Simulation summary

Within r2SCAN on HSE06 geometries, As on Ga's site next to Be on Ga's site in zinc-blende GaAs (F-43m) (charge 0, spin 1/2, about Cs symmetry, nucleus: As with 4 As at 2.52 to 2.58 Å, part of the defect, 2.58 Å from the atom with the most spin) is found to have an arsenic-75 quadrupolar coupling constant CQ of -17.8 MHz and a net spin within the atom's Voronoi cell of 0.048 electrons.